Computed values

| compound | space group | system | method | remark | ε_s | measured |
|---|---|---|---|---|---|---|
| CdAl2SeTe3 | P1, No. 1 | +3% [010] uniaxial strain, lateral dimensions fixed | PBEsol | - | 10.6 | - |
| NiAs-type magnesium telluride | P63/mmc, No. 194 | +1.5% biaxial strain parallel to (0001), zero out-of-plane strain | r2SCAN+D3(BJ)-ATM | - | 19.1 | unstrained MgTe (β, wurtzite, P63mc): static permittivity = 6.1 |
| BaIn2TeSe3 | C2, No. 5 | under biaxial strain of -2% in the (100) plane | r2SCAN | - | 11.1 | - |
| NaLa2TaO6 | P21/c, No. 14 | under uniaxial strain of +2% in the [100] direction | r2SCAN | - | 28.5 | - |
| SrSbBiO6 | P312 | +1.5% uniaxial strain along [11-20] | PBEsol | - | 10.8 | - |
| Cs2Na2Mg4Sb3As | I4mm, No. 107 | - | PBEsol | doubtful | 16.6 | - |
| titanite-type CaGe2O5 | C2/c | +2% biaxial strain in the (001) plane, other dimensions held | r2SCAN | - | 12.1 | unstrained CaGe2O5 (phase not stated): static permittivity = 10.9 (ceramic, at 10 GHz) |
| CsClF6 | R-3m, No. 166 | under uniaxial strain of +1% in the [11-20] direction | r2SCAN | - | 7.6 | - |
| Ba2LaTaO6 | R-3, No. 148 | - | r2SCAN+D3(BJ)-ATM | - | 42.6 | Ba(La0.5Ta0.5)O3 (alloy): static permittivity = 37 (ceramic, microwave frequency) |
| CsRbLiInH6 | P3m1, No. 156 | under biaxial strain of +0.8% in the (0001) plane | r2SCAN | - | 10.1 | - |
| K2PdTe2 | Immm | - | PBEsol | doubtful | 12.1 | - |
| Sc2AlGaW2O12 | P-3, No. 147 | - | r2SCAN | - | 30.9 | - |
| cubic ZrO2 | Fm-3m | - | PBEsol | - | 40.6 | static permittivity = 27.2 (cubic) |
| CuInSiS4 | I-4, No. 82 | +1% biaxial strain parallel to (001), zero out-of-plane strain | r2SCAN+D4 | - | 9.0 | - |
| CaC2-type barium dioxide | - | sheared by +1.2% between the [001] and [110] axes | PBEsol | - | 16.1 | unstrained BaO2 (I4/mmm): static permittivity = 10.7 (298 K, at 2 MHz) |
| BaGeAs2O8 | C2/m, No. 12 | - | PBEsol | - | 12.2 | - |
| AgNaSn2Br6 | R3, No. 146 | - | PBEsol | - | 27.8 | - |
| strontium hexafluorogermanate | Fm-3m, No. 225 | - | PBEsol | - | 4.5 | - |
| Y4SeS5 | P-1, No. 2 | - | PBEsol | - | 16.7 | - |
| RbPtO6I | P312 | - | PBEsol | - | 7.3 | - |
| LaHf2NbO8 | I-4 | - | PBEsol | - | 35.7 | - |
| Sr2SiGeO6 | P21, No. 4 | - | r2SCAN | - | 10.2 | - |
| GaAl3BP5 | R3m, No. 160 | under biaxial strain of +1% in the (0001) plane | PBEsol | doubtful | 11.5 | - |
| Mg4HgO5 | I4/m, No. 87 | - | PBEsol | - | 23.9 | - |
| LaLuO3 | R-3 | - | r2SCAN | - | 18.6 | LaLuO3 (perovskite, Pnma): static permittivity = 22 (single crystal) |
| ZnIn2S2Se2 | P1, No. 1 | - | r2SCAN | - | 9.6 | - |
| RbAsF4 | C2, No. 5 | - | r2SCAN | - | 6.0 | - |
| Zr3GeO8 | I-42m | - | r2SCAN | - | 23.1 | - |
| MgCd3SeTe3 | Amm2, No. 38 | - | LDA | doubtful | 10.8 | - |
| FrRb2Ag3As2 | R-3m, No. 166 | in the unit cell of FrRb2Ag3P2 | r2SCAN | - | 10.4 | - |
| CaPb2SnTe4 | P4/mmm, No. 123 | under biaxial strain of -1.2% in the (001) plane | PBEsol | doubtful | 116.5 | - |
| La2S2HF | P-6m2 | - | r2SCAN | - | 17.1 | - |